Simulation summary

Compound  Space group  Case  Method  Calculated Eg^dir [eV]
monoclinic MgSn2I6 (magnesium tin iodide)  C2/m, No. 12  at the lattice parameters of MgGe2I6  hybrid DFT (HSE06)  2.542